Computed values

Formula, Space group, System, Theory, Remark, Calculated minimum vertical band gap [eV]
rhombohedral ordered TlGaS1.5Se0.5, R3m, -, SCAN+rVV10, -, 0.357
triclinic Al2SbAsS6Se2, P1, -, TASK, -, 2.344
tetragonal barium yttrium silver oxide Ba2YAgO4, P4/mmm, at a pressure of 5 GPa, LDA, -, 1.725
tetragonal Ca2TeSe2, I4/mmm, -, LDA, doubtful: the gap is so narrow that the bands may be crossed or inverted, 0.863
cubic rubidium silver lutetium fluoride Rb2AgLuF6, Fm-3m, -, WC, -, 3.026
C7H7ClO4, P-1, -, r²SCAN+D4, -, 3.114
trigonal Na2HfF6 (sodium hexafluorohafnate(IV)), P-31m, -, HSE06, -, 9.724
monoclinic Sn6SSeTe4, Cm, fixed Pb6SSeTe4 cell, HISS+SOC, -, 0.533